HISS run on orthorhombic Ta₂Mo₅Co (space group Pmmm, No. 47) finished: calculated band gap = 0.00 eV
PET-OMAD-S (machine-learned potential) run on orthorhombic MgZn₂HgSe₄ (space group Fmm2, No. 42) finished: volume = 24.8 Å³/atom
LC-ωPBE run on monoclinic C₁₀H₈N₂S₂ (space group P2₁/c, No. 14), at 1 GPa finished: calculated smallest direct gap = 8.716 eV
rigid-ion Morse (force field) run on cubic Ba₆SnO₈ (space group Fm3̄m, No. 225), +3% biaxial strain in the (001) plane finished: volume = 21.9 Å³/atom
optPBE-vdW run on monoclinic Ti₂CoSb (space group P2₁/m, No. 11) finished: energy of formation = -0.39 eV/atom
r2SCAN run on tetragonal gadolinium niobate (space group I4₁/a, No. 88), -1.2% biaxial strain in the (001) plane finished: largest spin moment on one atom = 6.749 μB
LDA run on orthorhombic Ru₂IrCo₃Ni₂ (space group Pmmm, No. 47) finished: density of states within about 0.2 eV of the Fermi level = 1.388 states/eV per atom, spin polarisation near the Fermi level = -12.59 %, largest spin moment on one atom = 1.318 μB
SG4 run on orthorhombic Ca₂LaPt₂PdGa₃ (space group Amm2, No. 38), at 9 GPa finished: volume = 18.3 Å³/atom
PET-OMat-S (machine-learned potential) run on trigonal W₄NiRhAl₆ (space group P3̄m1, No. 164) finished: elastic constant C44 = 75.67 GPa, Poisson's ratio (Hill average) = 0.275, longitudinal speed of sound in a polycrystal = 5.473 km/s, transverse speed of sound in a polycrystal = 3.050 km/s, elastic Debye temperature = 416.6 K
r2SCAN run on Pb4BiSbBr2 (space group Cmmm) finished: density = 8.097 g/cm³, mean distance to the nearest neighbour = 3.188 Å
vdW-DF-C09 run on Ti5Nb (space group Amm2) finished: density of states within about 0.2 eV of the Fermi level = 1.325 states/eV per atom
HSE06 run on monoclinic Cs₂InSb (space group P2₁/m, No. 11), +1% uniaxial strain along [010], other dimensions held finished: calculated band gap = 0.78 eV
MACE-MPA-0 (machine-learned potential) run on trigonal W₃ReMn₈ (space group P3m1, No. 156) finished: elastic constant C44 = 100.1 GPa, Poisson's ratio (Hill average) = 0.318, longitudinal speed of sound in a polycrystal = 5.427 km/s, transverse speed of sound in a polycrystal = 2.806 km/s, elastic Debye temperature = 404.0 K
r2SCAN run on trigonal RbAlBiH (space group P3m1, No. 156) finished: volume = 28.1 Å³/atom
r2SCAN+D3(BJ) run on ErSeI (space group Pmmn) (remark: not the ground state; doubtful: the cells may be in different spin or electronic states, so their differences needn't come from the stated change) finished: energy of formation = -2.05 eV/atom
r2SCAN+D3(BJ) run on triclinic PdO₂F₂ (space group P1̄, No. 2) finished: energy of formation = -0.87 eV/atom
PBEsol run on trigonal CsCaBiBr₆ (space group P3̄1c, No. 163) finished: volume = 41.8 Å³/atom
SevenNet-l3i5 (machine-learned potential) run on Sr2AlTaO6 (space group P4/mmm), started as P4/mmm (form 2) finished: volume = 12.4 Å³/atom
r2SCAN+rVV10 run on NbW2S5Te (space group Cm) finished: density of states within about 0.2 eV of the Fermi level = 0.330 states/eV per atom
vdW-DF2 run on orthorhombic ZnPb₄SeTe₄ (space group Imm2, No. 44) finished: hole mass (harmonic mean over directions) = 0.491 m_e
HSE06 run on tetragonal LaYO₂Te (space group I4mm, No. 107), -2.4% biaxial strain in the (001) plane, other dimensions held finished: calculated band gap = 2.31 eV
MS-B86bl run on L12 Ni₃Sn, -2.4% uniaxial strain along [001] finished: mean Fermi velocity = 1.550 10⁵ m/s, energy relative to the unstrained cell = 3.159 meV/atom, uniaxial stress, positive in tension = -3.371 GPa
r2SCAN+rVV10 run on orthorhombic CBr₂O₄ (space group Pna2₁, No. 33) finished: energy of formation = -0.42 eV/atom
r2SCAN+D3(BJ) run on triclinic C₁₄H₁₈Br₂N₂Pd (space group P1̄, No. 2), at 4 GPa finished: longest distance from C to its first shell of neighbours = 1.483 Å, change in volume = -16.34 %
r2SCAN+D3(BJ) run on In7GaTe3Se5 (space group P3m1), at 4.5 GPa finished: calculated smallest direct gap = 0.572 eV
r2SCAN run on CuSbTe (space group Pmn21) finished: volume = 24.1 Å³/atom
PET-OMAD-S (machine-learned potential) run on rhombohedral In₄AlNSb₄ (space group R3m, No. 160) finished: shear modulus (Hill average) = 11.56 GPa, Young's modulus (Hill average) = 32.08 GPa, elastic constant C11 = 57.21 GPa, elastic constant C12 = 44.94 GPa, elastic constant C13 = 32.82 GPa, elastic constant C33 = 95.92 GPa
r2SCAN run on cubic Ba₄Al₆O₁₂S (space group I4̄3m, No. 217) finished: calculated band gap = 3.55 eV
LDA run on cubic CrZn (space group Pm3̄m, No. 221) finished: net moment = 0.00 μB/atom
PBEsol+DMFT run on hexagonal PtNi₇ (space group P6̄m2, No. 187), -1.2% biaxial strain in the (0001) plane finished: calculated band gap = 0.00 eV
BEEF-vdW run on tetragonal RhTi₄Al₅ (space group P4/mmm, No. 123) finished: volume = 15.8 Å³/atom
MACE-MPA-0 (machine-learned potential) run on tetragonal HfCdGa₂ (space group P4/mmm, No. 123) finished: shear modulus (Hill average) = 44.87 GPa, Young's modulus (Hill average) = 116.4 GPa, elastic constant C11 = 133.1 GPa, elastic constant C12 = 70.31 GPa, elastic constant C13 = 75.78 GPa, elastic constant C33 = 152.4 GPa